compound & symmetry & system & functional & E$_{vac}$ − E$_{CBM}$ [eV] \\
\hline
ScMoO$_4$F (1 1 0) surface & C2/m & 10.5 Å film & MS0 & 4.82 \\